r2SCAN+rVV10 run on Co₃Mn₂O₁₀H₄ (space group Cm) finished: largest atomic moment = 3.19 μB
r²SCAN run on Nb₂AcYO₈ (space group C2) finished: magnetic moment = 0.00 μB/atom
GGA-PBE run on Ta₂ErB₆ (space group P6/mmm) finished: density = 11.10 g/cm³, energy above competing phases = -49 meV/atom, states at Fermi level = 0.21 per eV per atom
r²SCAN run on InZnSc₂ (space group Fm3̄m) finished: theoretical band gap = 0.00 eV
r2SCAN+U run on NiLaBa₂O₅ (space group Ima2) finished: largest atomic moment = 1.85 μB, magnetisation = 0.00 T, lead of parallel spins over the best other order = -3 meV per magnetic atom
r²SCAN run on SrKCl₃ (space group R3c) finished: electronic permittivity by r2SCAN = 2.38
r2SCAN+rVV10 run on BePdF6 (space group P-1) finished: magnetic moment = 0.00 μB/atom
r2SCAN+rVV10 run on Dion–Jacobson Ta₃Ca₂RbO₁₀ finished: formation energy = -3.18 eV/atom
r2SCAN+U+rVV10 run on alpha-MoCl₃ (space group C2/m) finished: barrier to sliding = 1.06 meV/Å², barrier to sliding, at the harder gap if there are two = 1.06 meV/Å²
r²SCAN run on SnLi₂Na₂O₄ (space group Cmcm) finished: density = 3.57 g/cm³, energy above competing phases = 109 meV/atom, cohesive energy = 4.05 eV/atom
GGA-PBEsol run on ScMgIn (space group I4mm) finished: density = 4.60 g/cm³, states at Fermi level = 0.44 per eV per atom
r²SCAN run on TaTi₂B₆ (space group R3̄m) finished: density = 7.23 g/cm³, energy above competing phases = -12 meV/atom, cohesive energy = 7.06 eV/atom, states at Fermi level = 0.22 per eV per atom